DFT results

Crystal	Space group	System	Method	Remark	Result
Ge2PtTi	Pmc21	-	r2SCAN	-	electronic density of states near the Fermi level (within about 0.2 eV) 0.498 states/eV per atom
AsIn2K2P	P-1	-	HSE06	doubtful	average electron effective mass 0.21 m_0
CoCuTi2	Fm-3m	-	EAM (force field)	-	cell volume per atom 14.4 Å3/atom
InSbSn	R3m	-	r2SCAN	-	electronic density of states near the Fermi level (within about 0.2 eV) 0.408 states/eV per atom
Au2Y2Zn3	C2/m	-	r2SCAN	-	calculated band gap 0.00 eV
AsCoNi	F-43m	Cu_Co, 1-in-8 replacement	PBEsol	-	energy of substitution 0.74 eV
O5Y2Zr	C2/c	Cl_O (site 3 of 3), 1-in-20 replacement	r2SCAN	-	energy of substitution 4.29 eV
Al2Au4CuMg	R-3m	-	PBEsol	-	lowest Γ-point phonon frequency excluding acoustic modes (imaginary reported as negative) 42.15 cm⁻¹
Pt4Ta	C2/m	neutral N_i, Pt-rich limit, 30-atom supercell	HSE06	doubtful: it includes the strain energy of another functional's geometry	E_form 0.92 eV
Nb3ScTa5	Imm2	-	LDA	doubtful: it includes the strain energy of another functional's geometry	mixing energy relative to ScNb8 and ScTa8 in the I4/mmm structure -7.308 meV atom⁻¹
CoGaGeRu(110) surface	F-43m	4.2-Å-thick slab	r2SCAN	doubtful	total magnetic moment per atom 0.36 μB per atom
CaHfPd6	P4/mmm	-	PBEsol	-	electronic density of states near the Fermi level (within about 0.4 eV) 0.620 states/eV per atom